Simulation summary

[r²SCAN] InGaZnO4 (amorphous, quench rate = 270 K/ps), O atom (bonded to 1 In and 2 Ga; 2.78 Å from the defect) at an O vacancy (charge +2; the missing O was bonded to 1 Ga and 2 Zn; nearest metals Zn at 2.2 Å, Zn at 2.4 Å, Ga at 2.5 Å, Ga at 2.7 Å and Ga at 2.7 Å) (remark: such values missed their lab check; a learned potential made the glass; includes a lasting rearrangement of the glass): ¹⁷O quadrupole coupling constant (C_Q) = -2.61 MHz, electric field gradient asymmetry parameter = 0.78
[r²SCAN] amorphous In-Ga-Zn oxide (In:Ga:Zn = 2:1:3), O atom (bonded to 1 In, 1 Ga and 1 Zn; 3.39 Å from the defect) at interstitial H (charge -1; as H on metal; nearest metals Zn at 1.6 Å, Zn at 1.7 Å, In at 2.9 Å, In at 3.1 Å and Zn at 3.3 Å) (remark: such values missed their lab check; a learned potential made the glass; usually not the lowest form at this charge): ¹⁷O quadrupole coupling constant (C_Q) = 3.81 MHz, electric field gradient asymmetry parameter = 0.87
[r2SCAN with semicore states] amorphous In-Ga-Zn oxide (In:Ga:Zn = 3:1:1), O atom (bonded to 2 In and 2 Ga at 1.89 to 2.28 Å), defect-free, quenched sample 4 (remark: such values missed their lab check; a learned potential made the glass): ¹⁷O quadrupole coupling constant (C_Q) = 1.67 MHz
[HSE06 on r2SCAN geometries] non-crystalline In-Ga oxide of metal composition In:Ga = 3:1, O atom (bonded to 3 In; 2.71 Å from the defect) at an O vacancy holding two H (charge 0; as two H on metals; the missing O was bonded to 1 In and 2 Ga; nearest metals Ga at 1.9 Å, Ga at 2.0 Å, In at 2.3 Å, In at 3.2 Å and Ga at 3.2 Å) (remark: such values missed their lab check; a learned potential made the glass): ¹⁷O quadrupole coupling constant (C_Q) = 6.07 MHz
[r²SCAN] amorphous oxide with a metal composition of In:Ga:Zn = 5:1:6, O atom (bonded to 2 In and 2 Zn at 2.00 to 2.15 Å), defect-free, melt-quenched sample 4 (remark: such values missed their lab check; a learned potential made the glass): ¹⁷O quadrupole coupling constant (C_Q) = -2.20 MHz, electric field gradient asymmetry parameter = 0.70
[LAK on r2SCAN geometries] amorphous oxide with a metal composition of In:Ga:Zn = 2:3:1, O atom (bonded to 3 In at 2.01 to 2.09 Å), defect-free, melt-quenched sample 1 (remark: such values missed their lab check; a learned potential made the glass): ¹⁷O quadrupole coupling constant (C_Q) = 5.13 MHz
[LAK on r2SCAN geometries] amorphous oxide with a metal composition of In:Ga:Zn = 2:1:1, O atom (bonded to 1 In, 2 Ga and 1 Zn; 2.40 Å from the defect) at an O vacancy (charge 0; the missing O was bonded to 2 Ga and 1 Zn; nearest metals Ga at 1.4 Å, Ga at 1.5 Å, Zn at 2.1 Å, Ga at 2.8 Å and Ga at 3.7 Å) (remark: such values missed their lab check; a learned potential made the glass): ¹⁷O quadrupole coupling constant (C_Q) = 3.97 MHz
[LAK on r2SCAN geometries] amorphous oxide with a metal composition of In:Ga:Zn = 10:1:1, O atom (of a hydroxyl; neighbours In at 2.24 Å (which has 6 O), In at 2.28 Å (6 O), In at 2.36 Å (6 O); H at 0.974 Å; 0.97 Å from the defect) at interstitial H (charge +1; as a hydroxyl; nearest metals In at 2.5 Å, In at 2.6 Å, In at 2.7 Å, In at 2.9 Å and In at 3.1 Å) (remark: such values missed their lab check; a learned potential made the glass; includes a lasting rearrangement of the glass): ¹⁷O quadrupole coupling constant (C_Q) = -6.21 MHz, electric field gradient asymmetry parameter = 0.49
[HSE06 on r2SCAN geometries] non-crystalline In-Zn oxide of metal composition In:Zn = 1:1, O atom (bonded to 2 In and 2 Zn; to 2 In and 1 Zn without the defect; 3.44 Å from the defect) at an O vacancy holding one H (charge +1; as H on metal; the missing O was bonded to 3 In and 1 Zn; nearest metals In at 2.0 Å, In at 2.3 Å, In at 2.5 Å, Zn at 2.6 Å and Zn at 2.6 Å) (remark: such values missed their lab check; a learned potential made the glass): ¹⁷O quadrupole coupling constant (C_Q) = -2.34 MHz
[HSE06 on r2SCAN geometries] amorphous In-Ga oxide (In:Ga = 1:1), O atom (bonded to 3 Ga; 2.90 Å from the defect) at an O vacancy (charge 0; the missing O was bonded to 1 In and 2 Ga; nearest metals Ga at 1.7 Å, Ga at 1.7 Å, In at 2.5 Å, In at 2.9 Å and Ga at 3.2 Å) (remark: such values missed their lab check; a learned potential made the glass): ¹⁷O quadrupole coupling constant (C_Q) = 6.02 MHz
[HSE06 on r2SCAN geometries] amorphous Ga-Zn oxide (Ga:Zn = 1:1), O atom (bonded to 1 Ga and 2 Zn; 3.43 Å from the defect) at an O vacancy (charge +2; the missing O was bonded to 2 Ga and 2 Zn; nearest metals Ga at 1.8 Å, Ga at 2.4 Å, Zn at 2.5 Å, Zn at 2.8 Å and Zn at 2.8 Å) (remark: such values missed their lab check; a learned potential made the glass; includes a lasting rearrangement of the glass): ¹⁷O quadrupole coupling constant (C_Q) = -4.71 MHz
[HSE06 on r2SCAN geometries] non-crystalline In-Ga oxide of metal composition In:Ga = 1:2, O atom (bonded to 2 In and 1 Ga; 3.79 Å from the defect) at interstitial H (charge +1; as a hydroxyl; nearest metals Ga at 2.3 Å, In at 2.5 Å, In at 2.5 Å, Ga at 2.7 Å and Ga at 2.9 Å) (remark: such values missed their lab check; a learned potential made the glass): ¹⁷O quadrupole coupling constant (C_Q) = 6.29 MHz
[HSE06 on r2SCAN geometries] amorphous oxide with a metal composition of In:Ga:Zn = 4:1:1, O atom (bonded to 2 In, 1 Ga and 1 Zn; 2.61 Å from the defect) at an O vacancy holding two H (charge 0; as two H on metals; the missing O was bonded to 2 In, 1 Ga and 1 Zn; nearest metals Ga at 2.0 Å, In at 2.4 Å, Zn at 2.4 Å, In at 2.5 Å and In at 3.2 Å) (remark: such values missed their lab check; a learned potential made the glass; the sign means little, as η is near 1): ¹⁷O quadrupole coupling constant (C_Q) = -2.99 MHz
[LAK on r2SCAN geometries] amorphous oxide with a metal composition of In:Ga:Zn = 2:1:2, O atom (bonded to 2 In and 1 Ga; to 3 In and 1 Ga without the defect; 2.61 Å from the defect) at an O vacancy holding one H (charge -1; as H on metal; the missing O was bonded to 3 In and 1 Ga; nearest metals Ga at 1.6 Å, In at 2.2 Å, In at 2.4 Å, In at 2.5 Å and Ga at 3.4 Å) (remark: such values missed their lab check; a learned potential made the glass; it may ionize in a larger cell; metals trap two of the electrons, and in HSE06 such forms are almost never as stable as charge +1; includes a lasting rearrangement of the glass; the sign means little, as η is near 1): ¹⁷O quadrupole coupling constant (C_Q) = -4.86 MHz
[HSE06 on r2SCAN geometries] non-crystalline Ga-Zn oxide of metal composition Ga:Zn = 5:1, O atom (bonded to 3 Ga; 2.87 Å from the defect) at an O vacancy (charge 0; the missing O was bonded to 2 Ga and 2 Zn; nearest metals Ga at 1.5 Å, Ga at 1.7 Å, Zn at 2.5 Å, Zn at 2.6 Å and Ga at 3.3 Å) (remark: such values missed their lab check; a learned potential made the glass): ¹⁷O quadrupole coupling constant (C_Q) = 4.13 MHz
[r2SCAN with semicore states] amorphous oxide with a metal composition of In:Ga:Zn = 1:3:2, O atom (bonded to 1 In and 2 Ga at 1.85 to 2.14 Å) (the lower in coupling of 2 such), defect-free, melt-quenched sample 7 (remark: such values missed their lab check; a learned potential made the glass): ¹⁷O quadrupole coupling constant (C_Q) = 3.57 MHz